Q: What does MPB, on r2SCAN with the gap of HSE06 give for Be5Si2N6 (C2/c)?
A: The minimum wavelength for anomalous GVD in a waveguide is 480 nm.

Q: What does MPB, on r2SCAN with the gap of HSE06 give for AlScLu2O6 (P21/c)?
A: The minimum wavelength for anomalous GVD in a waveguide is 513 nm.

Task: estimate the r2SCAN+D4 with the gap of HSE06 result for CdS2 (P63/mmc) (remark: the shortest wavelength that was tried).
Answer: minimum wavelength for anomalous GVD in a waveguide 1364 nm

Q: What does MPB, on r2SCAN with the gap of HSE06 give for Sn2SrO5 (Cmcm)?
A: The minimum wavelength for anomalous GVD in a waveguide is 625 nm.

Q: What does MPB, on r2SCAN with the gap of HSE06 give for 1T-SnSe2 (remark: the shortest wavelength that was tried)?
A: The minimum wavelength for anomalous GVD in a waveguide is 1244 nm.

Task: estimate the MPB, on r2SCAN with the gap of HSE06 result for AlSiCN (P3m1).
Answer: minimum wavelength for anomalous GVD in a waveguide 525 nm

Task: estimate the MPB, on r2SCAN+rVV10 with the gap of HSE06 result for B3 BeS.
Answer: minimum wavelength for anomalous GVD in a waveguide 540 nm

Q: What does MPB, on r2SCAN with the gap of HSE06 give for Sn2Ga4Be2SiO14 (P31)?
A: The minimum wavelength for anomalous GVD in a waveguide is 562 nm.